Calculated properties

[TPSS] W3Pt2Si4 in C2/m, No. 12: calculated band gap = 0.00 eV
[DFT (PBEsol)] In3BN4 in Pm, No. 6 (remark: doubtful: the gap is so narrow that the bands may be crossed or inverted): calculated band gap = 0.11 eV
[PBE0] thortveitite-type Cd2As2O7: calculated band gap = 4.18 eV
[vdW-DF] WMoGeSi3 in Amm2, No. 38: calculated band gap = 0.00 eV
[DFT (PBEsol)] Bi2RuFeO6 in C2/m, No. 12, at 1.5 GPa: calculated band gap = 0.00 eV
[HSE06@PBE] Be3ZnO4 in Amm2, +2.25% uniaxial strain along [010]: calculated band gap = 5.39 eV
[PBE+D3(BJ)] VNbS2Se2 in P3m1, No. 156: calculated band gap = 0.00 eV
[WC] delta-AuSn in P63/mmc, -1.5% biaxial strain in the (11-20) plane: calculated band gap = 0.00 eV [measured: unstrained AuSn (B8_1, P63/mmc): band gap 0 eV (a metal, no gap)]
[DFT (PBE)] ScInYN3 in P-3m1: calculated band gap = 0.60 eV
[HSE06@PBE] CSi2O6 in C2, No. 5: calculated band gap = 8.26 eV
[PBEsol0] Mg3ZnO4 in Cmmm, No. 65: calculated band gap = 5.92 eV
[HSE06+D3(BJ)] Mg4As2O9 in P-3c1, -1.2% biaxial strain in the (0001) plane: calculated band gap = 5.08 eV